| Crystal | Case | Method | Remark | Result |
|---|---|---|---|---|
| elementary step SiHBr$_2$* → SiBr$_2$* + H* over the silicon-terminated (021) facet of C49-phase TiSi$_2$ (axis convention a < c < b) | - | harmonic transition-state theory on optB88-vdW//rev-vdW-DF2 | the same calculation in rev-vdW-DF2 missed its lab check on barriers | log10 of the forward rate constant in s⁻¹ at 200 °C 9.1; log10 of the forward rate constant in s⁻¹ at 300 °C 9.8; log10 of the forward rate constant in s⁻¹ at 400 °C 10.3; log10 k$_b$ (s⁻¹ per site, unit coverages) at 300 °C 7.6 |
| reaction RhCp(CO)2* + O* → Rh(CO)2* + cyclo[CH(O)CHCHCHCH]* on Rh(111) | - | harmonic transition-state theory on rev-vdW-DF2 | this method missed its lab check on barriers; only an estimate, as no saddle converged | lg(k$_f$/s⁻¹) at 200 °C, site-normalised, unit coverages -7.0; lg(k$_f$/s⁻¹) at 300 °C, site-normalised, unit coverages -3.6; lg(k$_f$/s⁻¹) at 400 °C, site-normalised, unit coverages -1.2; log10 k$_b$ (s⁻¹ per site, unit coverages) at 300 °C -1.1 |
| dissociation of adsorbed Ru(CO) into Ru* and CO* on Ru(10$\bar{1}$1) | - | harmonic transition-state theory on RPBE//rev-vdW-DF2 | - | log10 of the forward rate constant in s⁻¹ at 200 °C 12.2; log10 of the forward rate constant in s⁻¹ at 300 °C 12.3; log10 of the forward rate constant in s⁻¹ at 400 °C 12.4; log10 k$_b$ (s⁻¹ per site, unit coverages) at 300 °C 11.4 |
| CH$_4$(ads) → CH$_3$(ads) + H(ads) on Al-terminated Al$_3$Ta(110) | - | harmonic transition-state theory on rev-vdW-DF2 | this method missed its lab check on barriers | log10 of the forward rate constant in s⁻¹ at 200 °C -5.4; log10 of the forward rate constant in s⁻¹ at 300 °C -2.6; log10 of the forward rate constant in s⁻¹ at 400 °C -0.6; log10 k$_b$ (s⁻¹ per site, unit coverages) at 300 °C 2.9; log10 of the reactive sticking coefficient at 300 °C -14.0 |
| formation of cyclo[C(C)CHCHCHCH]* and H* from cyclo[C(CH)CHCHCHCH]* on the Ir(111) facet | - | harmonic transition-state theory on rev-vdW-DF2 | this method missed its lab check on barriers | log10 of the forward rate constant in s⁻¹ at 200 °C 7.7; log10 of the forward rate constant in s⁻¹ at 300 °C 8.7; log10 of the forward rate constant in s⁻¹ at 400 °C 9.4; log10 k$_b$ (s⁻¹ per site, unit coverages) at 300 °C 7.8 |
| MoF$_6$(a) + H(a) → MoF$_5$(a) + HF(a) reaction on the Si-terminated (10$\bar{1}$1) slab of hexagonal MoSi$_2$ | - | harmonic transition-state theory on r²SCAN+rVV10//rev-vdW-DF2 | the same calculation in rev-vdW-DF2 missed its lab check on barriers; the surface itself rearranges; only an estimate, as no saddle converged | lg(k$_f$/s⁻¹) at 200 °C, site-normalised, unit coverages -8.3; lg(k$_f$/s⁻¹) at 300 °C, site-normalised, unit coverages -4.5; lg(k$_f$/s⁻¹) at 400 °C, site-normalised, unit coverages -1.9; log10 k$_b$ (s⁻¹ per site, unit coverages) at 300 °C 1.9 |
| the reaction SiH2Br* → SiH2* + Br* on Si-terminated TaSi2(10-12) | - | harmonic transition-state theory on r²SCAN+rVV10//rev-vdW-DF2 | the same calculation in rev-vdW-DF2 missed its lab check on barriers | log10 of the forward rate constant in s⁻¹ at 200 °C 9.9; log10 of the forward rate constant in s⁻¹ at 300 °C 10.4; log10 of the forward rate constant in s⁻¹ at 400 °C 10.7; log10 k$_b$ (s⁻¹ per site, unit coverages) at 300 °C 5.3 |
| the reaction SiCl2N(CH3)2* → N(CH3)2* + SiCl2* on Ru/Si-terminated CsCl-type RuSi(110) | - | harmonic transition-state theory on RPBE//rev-vdW-DF2 | - | log10 of the forward rate constant in s⁻¹ at 200 °C 5.2; log10 of the forward rate constant in s⁻¹ at 300 °C 6.7; log10 of the forward rate constant in s⁻¹ at 400 °C 7.8; log10 k$_b$ (s⁻¹ per site, unit coverages) at 300 °C 10.6 |
| WF* + H* → W* + HF* on the silicon-terminated (112) surface of tetragonal WSi$_2$ | - | harmonic transition-state theory on r²SCAN+rVV10//rev-vdW-DF2 | the same calculation in rev-vdW-DF2 missed its lab check on barriers; a much lower path may exist | lg(k$_f$/s⁻¹) at 200 °C, site-normalised, unit coverages -22.4; lg(k$_f$/s⁻¹) at 300 °C, site-normalised, unit coverages -16.2; lg(k$_f$/s⁻¹) at 400 °C, site-normalised, unit coverages -11.9; log10 k$_b$ (s⁻¹ per site, unit coverages) at 300 °C 7.6 |
| the reaction CH3CHCH* → CH2CHCH* + H* on Si-terminated CoSi2(111) | - | harmonic transition-state theory on rev-vdW-DF2 | this method missed its lab check on barriers | log10 of the forward rate constant in s⁻¹ at 200 °C 1.5; log10 of the forward rate constant in s⁻¹ at 300 °C 3.5; log10 of the forward rate constant in s⁻¹ at 400 °C 5.0; log10 k$_b$ (s⁻¹ per site, unit coverages) at 300 °C 5.1 |
| elementary step Al(CH$_3$CH(CH$_2$)CH$_3$)2(Me-amd)* → Al(CH$_3$CH(CH$_2$)CH$_3$)(Me-amd)* + CH$_3$CH(CH$_2$)CH$_3$* over Al$_3$Sc(111) with mixed Al/Sc termination | Me-amd: N,N'-dimethylacetamidinate | harmonic transition-state theory on rev-vdW-DF2 | this method missed its lab check on barriers | log10 of the forward rate constant in s⁻¹ at 200 °C 5.5; log10 of the forward rate constant in s⁻¹ at 300 °C 6.7; log10 of the forward rate constant in s⁻¹ at 400 °C 7.5; log10 k$_b$ (s⁻¹ per site, unit coverages) at 300 °C 1.6; log10 of the reactive sticking coefficient at 300 °C -1.1 |
| reaction Ir(acac)2* → Ir(acac)* + acac* on Si-terminated IrSi(011) (axes b < a < c) | acac: acetylacetonate | harmonic transition-state theory on optB88-vdW//rev-vdW-DF2 | the same calculation in rev-vdW-DF2 missed its lab check on barriers | log10 of the forward rate constant in s⁻¹ at 200 °C 8.1; log10 of the forward rate constant in s⁻¹ at 300 °C 8.9; log10 of the forward rate constant in s⁻¹ at 400 °C 9.5; log10 k$_b$ (s⁻¹ per site, unit coverages) at 300 °C 8.6 |